chalcopyrite ZnSnN2 [I-42d, #122], under uniaxial strain of +2% in the [001] direction | GGA-PBEsol | cell volume per atom: 13.5 Å³/atom